Calculated properties

Task: estimate the r2SCAN result for F in place of O in a stack of (010) monoclinic HfO$_2$ between (001) TiN electrodes (2.1 Å from the electrode's outer plane at interface 1, at a site bonded to 3 Hf + 1 Ti, 9.4×10¹³ per cm²) (remark: one site in one model; includes another atom's leaving its site; includes a wider rearrangement of the stack; not checked against measurements).
Answer: formation energy at the electrode's Fermi level (against F2 molecules and O2 molecules) -0.48 eV

Task: estimate the PBEsol (partly with r2SCAN force constants) + T-matrix and Boltzmann transport result for silicon on the boron site in c-boron nitride (charge +1, no free-carrier scattering, 1e20 defects/cm³) (remark: the same calculation in r2SCAN missed its lab check on dopants that give free carriers; the defect's scattering is probably a little low).
Answer: mean phonon-defect scattering rate from the force-constant change alone (3 THz) 0.018 ns⁻¹, mean phonon-defect scattering rate from the force-constant change alone (4 THz) 0.059 ns⁻¹, mean phonon-defect scattering rate from the force-constant change alone (6 THz) 0.34 ns⁻¹, mean phonon-defect scattering rate from the force-constant change alone (8 THz) 1.2 ns⁻¹, mean phonon-defect scattering rate from the force-constant change alone (12 THz) 9.3 ns⁻¹ and mean phonon-defect scattering rate from the force-constant change alone (16 THz) 39 ns⁻¹